Calculated properties

Ag4BC23F20 (space group Imm2, #44) by r2SCAN+D3(BJ) => unit cell dimension a 9.913 Å, b-axis lattice constant 11.02 Å, unit-cell parameter c 11.34 Å
NbKCsFrO4 (space group I-4, #82) by PBEsol => volume per atom 23.4 Å3/atom
Pb3MgS3Se (space group P1, #1) by r²SCAN => unit cell dimension a 4.115 Å, b-axis lattice constant 7.181 Å, unit-cell parameter c 7.262 Å
vacancy-ordered double perovskite Cs2TeBr6, Se on the Br site, 1-in-24 replacement by PBEsol => energy of substitution 2.30 eV
GaSr2SbP (space group P21/m, #11), (100) facet, slab thickness = 7.0 Å by r²SCAN (remark: doubtful) => E_vac − EF 2.79 eV
SnWNbS6, Se on the S site (next to 2 Nb and 1 W) in a sheet, 1-in-30 replacement by LDA => E_vac − EF 5.99 eV
Ge4N4SO (space group Cm, #8) by r²SCAN => computed band gap 3.03 eV
CuAg8 (space group R-3, #148), (0001) facet, slab thickness = 6.9 Å by r²SCAN => surface energy σ 0.91 J/m2
TiRuSi (space group Pnma), Ge substituting for Si, 1 in 8 by PBEsol => energy of substitution 0.65 eV
VMo2CrN4 (space group P-6m2) by r²SCAN => enthalpy of formation -0.69 eV/atom
Ag3Cu (space group P4/nmm), (100) surface, 4.3 Å film by MACE-MPA-0 (machine-learned potential) => surface energy σ 0.96 J/m2
RhTi2 (space group I4/mmm, #139), (001) facet, slab thickness = 19.4 Å by r2SCAN+D3(BJ)-ATM => surface energy σ 3.11 J/m2
VLaO4 (space group I41/a, #88), neutral La vacancy defect, 48-site supercell by r²SCAN => cell spin magnetic moment 3 μB, largest on-site spin moment 0.560 μB
IrNb (space group Pnma, #62) by r²SCAN => enthalpy of formation -0.59 eV/atom
Pt7Ag (space group Fm-3m), neutral Ag vacancy, 32-atom cell by HSE12s => near-Fermi-level density of states (DOS, window half-width ≈ 0.4 eV) 0.916 states/eV per atom
Sn5Ge5Si2 (space group P3m1), Pb substituting for Ge (site 1 of 5), 1 in 15 by PET-MAD-S 1.6+D3(BJ) (machine-learned potential) => energy of substitution 0.59 eV
ScRb2CsF6 (space group Fm-3m, #225) by HSE06 => enthalpy of formation -3.36 eV/atom
Ca5MgS6 (space group C2/m) by r²SCAN => unit cell dimension a 6.885 Å, b-axis lattice constant 11.93 Å, unit-cell parameter c 6.882 Å
Zn6S3Se2Te (space group Cm), neutral Te-on-S antisite (site 1 of 3), 36-atom cell by HSE06 => computed widest DOS gap near the Fermi level EF 2.023 eV, computed energy separation between the highest filled and lowest empty states 2.023 eV
In3Ga5TeSe7 (space group P3m1), Hg substituting for Ga (site 3 of 5), 1 in 15 by r2SCAN+D3(BJ) => unit cell dimension a 3.872 Å, unit-cell parameter c 33.34 Å, ⟨dNN⟩ (dopant site, 4-fold coordination) 2.699 Å, relative variation of the volume per atom -0.103 %
Cu2Au7 (space group P-62m, #189), (10-10) facet, slab thickness = 20.0 Å by BEEF-vdW (remark: doubtful: it includes the strain energy of another functional's geometry) => surface energy σ 0.91 J/m2
Ba2Pd6GaAs (space group R-3m), (11-20) surface, 9.9 Å film by r²SCAN => near-Fermi-level density of states (DOS, window half-width ≈ 0.2 eV) 0.533 states/eV per atom
Cu2CaBaSi2 (space group P-3m1, #164), (11-20) facet, slab thickness = 6.1 Å by HSE06 => E_vac − EF 2.96 eV
TaHf2Te6 (space group C2/m, #12) by optB88-vdW (remark: doubtful: it includes the strain energy of another functional's geometry) => enthalpy of formation -0.63 eV/atom
CdCaBaSb2 (space group Cmc21, #36), (100) facet, slab thickness = 7.1 Å by r2SCAN+D3(BJ)-ATM => computed band gap 0.62 eV
V2UO6 (space group P-31m, #162) by r²SCAN (remark: doubtful) => near-Fermi-level density of states (DOS, window half-width ≈ 0.2 eV) 0.492 states/eV per atom, spin polarisation near the Fermi level 100 %
BaSiTe3 (space group P-1, #2) by PBEsol => lowest optical phonon frequency at Γ (imaginary shown as negative) 28.74 cm⁻¹
Zn4BeS5 (space group R3m, #160), (11-20) facet, slab thickness = 3.7 Å by r2SCAN+D3(BJ)-ATM (remark: doubtful: it includes the strain energy of another functional's geometry) => surface energy σ 0.51 J/m2
V2ZnO4 (space group R3m, #160), neutral O vacancy defect (site 2 of 4), 28-site supercell by HSE03 (remark: doubtful) => computed widest DOS gap near the Fermi level EF 1.257 eV
Zn2IrY8 (space group C2/m, #12), (110) facet, slab thickness = 14.5 Å by HSE06 => near-Fermi-level density of states (DOS, window half-width ≈ 0.2 eV) 0.652 states/eV per atom
Mg2CaS3 (space group P-3m1, #164) by r²SCAN => hole conductivity effective mass (directional harmonic mean) 0.558 m0
RuTa2 (space group P4/mmm, #123), (110) facet, slab thickness = 9.0 Å by PET-OMAD-S (machine-learned potential) => surface energy σ 2.55 J/m2